Computed values

CsVOBrCl₃ (space group P1) (ε_biax = +1% in the (100) plane) was studied in r2SCAN meta-GGA (remark: without LO-TO splitting), where its ω_max(Γ) equals 1065 cm-1. Within N12, MgSc₂SnN₄ (space group I-42m) is found to have an effective mass of electrons of 0.36 m0. Pd₃PtPb₄ (space group Pm) was studied in HSE12s+SOC, where its N(E) within ~0.2 eV of EF equals 0.301 states/eV per atom. Experiment gives unstrained CuInTe2 (I-42d) a band gap of 0.96 eV (approximate). Within HSE06 hybrid DFT, CuInTe2 (space group I-42d) (-1.5% biaxial strain in the (110) plane) is found to have a calculated smallest direct gap of 1.032 eV, a strain energy per atom of 3.872 meV/atom and an average in-plane normal stress (+ tensile, − compressive) of -1.359 GPa. Ga2Al5Sb7 (space group R3m) was studied in DFT (PBEsol), where its elastic modulus C13 equals 28.03 GPa, its elastic modulus C33 equals 103.6 GPa, its elastic modulus C44 equals 26.29 GPa, its ν (Hill average) equals 0.265, its Vickers hardness (empirical model) equals 4.483 GPa and its polycrystalline longitudinal sound velocity equals 4.487 km s⁻¹. BaSrSb (space group P4/nmm) was studied in WC, where its volume per atom equals 38.5 Å³ per atom. Cd₂SSe (space group P-4m2) was studied in WC, where its volume per atom equals 26.3 Å³ per atom. Within optPBE-vdW, Ti5MoAl2C4 (space group P-3m1) is found to have a N(E) within ~0.4 eV of EF of 0.367 states/eV per atom.